According to r2SCAN meta-GGA, C on Si's site next to Mg on Si's site in alpha-quartz SiO2 [P3221] (in its lowest form at each charge) (remark: the supercell may bias an open shell's anisotropy; not checked against measurements) has a minimum principal component of the elastic dipole tensor, charge state -1, Fermi level at the valence band maximum (positive for expansion) of -2.9 eV, a middle eigenvalue of the elastic dipole tensor, charge state -1, EF at the valence band maximum (positive for lattice expansion) of 2.8 eV and a maximum principal elastic dipole, charge -1, EF − E_VBM = 0 (positive for expansion) of 8.7 eV.
At the DD-r2SCAN level, an antimony-vacancy complex in diamond-cubic Ge [Fd-3m, #227] (ground-state structure at each charge state q) shows a minimum principal component of the elastic dipole tensor, charge state -2, Fermi level at the valence band maximum (positive for expansion) of -9.0 eV, a middle eigenvalue of the elastic dipole tensor, charge state -2, EF at the valence band maximum (positive for lattice expansion) of -2.0 eV and a maximum principal elastic dipole, charge -2, EF − E_VBM = 0 (positive for expansion) of -0.5 eV.
At the HSE06 hybrid DFT level, interstitial hydrogen neighboring a substitutional tin impurity in diamond (C) (ground-state structure at each charge state q) (remark: the pair may not be bound) shows a minimum principal component of the elastic dipole tensor for q = 0 (positive = expansive) of 47.6 eV, a P2 (q = 0), elastic dipole tensor eigenvalue with P1 ≤ P2 ≤ P3 (positive for expansion) of 56.3 eV and a P1 in the 0 charge state (elastic dipole principal values ordered P1 ≥ P2 ≥ P3, positive for dilatation of the crystal) of 82.0 eV.
At the HSE06 hybrid DFT level, a carbon antisite on the silicon site neighboring a carbon antisite on the silicon site in 4H-SiC (ground-state structure at each charge state q) (remark: the pair may not be bound; not checked against measurements) shows a minimum principal component of the elastic dipole tensor for q = 0 (positive = expansive) of -30.2 eV, a P2 (q = 0), elastic dipole tensor eigenvalue with P1 ≤ P2 ≤ P3 (positive for expansion) of -28.6 eV and a P1 in the 0 charge state (elastic dipole principal values ordered P1 ≥ P2 ≥ P3, positive for dilatation of the crystal) of -27.7 eV.
According to DD-r2SCAN, nitrogen on the oxygen site neighboring nitrogen on the oxygen site in bixbyite Y2O3 (ground-state structure at each charge state q) (remark: depends on the cell's size; not checked against measurements) has a minimum principal component of the elastic dipole tensor, charge state +4, Fermi level at the valence band maximum (positive for expansion) of 7.5 eV, a middle eigenvalue of the elastic dipole tensor, charge state +4, EF at the valence band maximum (positive for lattice expansion) of 15.3 eV and a maximum principal elastic dipole, charge +4, EF − E_VBM = 0 (positive for expansion) of 20.0 eV.
At the r2SCAN meta-GGA level, interstitial platinum in fluorite CaF2 (minimum-energy geometry along the jump path) (remark: a rival form or path lies close; not checked against measurements) shows a minimum principal component of the elastic dipole tensor for q = 0 (positive = expansive) of 10.6 eV, a P2 (q = 0), elastic dipole tensor eigenvalue with P1 ≤ P2 ≤ P3 (positive for expansion) of 16.5 eV and a P1 in the 0 charge state (elastic dipole principal values ordered P1 ≥ P2 ≥ P3, positive for dilatation of the crystal) of 25.1 eV.
According to DD-r2SCAN, iridium on the indium site in zinc-blende InP [F-43m, #216] (ground-state structure at each charge state q) has a minimum principal component of the elastic dipole tensor, charge state +1, Fermi level at the valence band maximum (positive for expansion) of -8.6 eV, a middle eigenvalue of the elastic dipole tensor, charge state +1, EF at the valence band maximum (positive for lattice expansion) of -8.3 eV and a maximum principal elastic dipole, charge +1, EF − E_VBM = 0 (positive for expansion) of -3.0 eV.
According to r2SCAN meta-GGA, Al on Si's site next to B on Si's site in HfSiO4 [I41/amd] (in its lowest form at each charge) (remark: the pair may not be bound; not checked against measurements) has a minimum principal component of the elastic dipole tensor, charge state -2, Fermi level at the valence band maximum (positive for expansion) of -1.7 eV, a middle eigenvalue of the elastic dipole tensor, charge state -2, EF at the valence band maximum (positive for lattice expansion) of -1.5 eV and a maximum principal elastic dipole, charge -2, EF − E_VBM = 0 (positive for expansion) of 1.6 eV.
At the DD-r2SCAN level, zinc on the copper site neighboring zinc on the copper site in cuprite (Cu2O) (ground-state structure at each charge state q) (remark: the supercell may bias an open shell's anisotropy; not checked against measurements) shows a minimum principal component of the elastic dipole tensor, charge state +1, Fermi level at the valence band maximum (positive for expansion) of 2.8 eV, a middle eigenvalue of the elastic dipole tensor, charge state +1, EF at the valence band maximum (positive for lattice expansion) of 3.4 eV and a maximum principal elastic dipole, charge +1, EF − E_VBM = 0 (positive for expansion) of 4.6 eV.
According to r2SCAN meta-GGA, an oxygen-site vacancy neighboring carbon on the oxygen site in periclase (MgO) (minimum-energy geometry along the jump path) (remark: a rival form or path lies close; not checked against measurements) has a minimum principal component of the elastic dipole tensor, charge state -2, Fermi level at the valence band maximum (positive for expansion) of 16.7 eV, a middle eigenvalue of the elastic dipole tensor, charge state -2, EF at the valence band maximum (positive for lattice expansion) of 18.3 eV and a maximum principal elastic dipole, charge -2, EF − E_VBM = 0 (positive for expansion) of 18.7 eV.
At the HSE06 hybrid DFT level, nickel on the gallium site in zinc-blende GaAs (ground-state structure at each charge state q) shows a minimum principal component of the elastic dipole tensor, charge state -1, Fermi level at the valence band maximum (positive for expansion) of -3.2 eV, a middle eigenvalue of the elastic dipole tensor, charge state -1, EF at the valence band maximum (positive for lattice expansion) of -3.2 eV and a maximum principal elastic dipole, charge -1, EF − E_VBM = 0 (positive for expansion) of 1.0 eV.
According to HSE06 hybrid DFT, molybdenum on the indium site neighboring carbon on the oxygen site in bixbyite In2O3 (ground-state structure at each charge state q) (remark: not checked against measurements) has a minimum principal component of the elastic dipole tensor, charge state +3, Fermi level at the valence band maximum (positive for expansion) of 1.5 eV, a middle eigenvalue of the elastic dipole tensor, charge state +3, EF at the valence band maximum (positive for lattice expansion) of 4.6 eV and a maximum principal elastic dipole, charge +3, EF − E_VBM = 0 (positive for expansion) of 10.5 eV.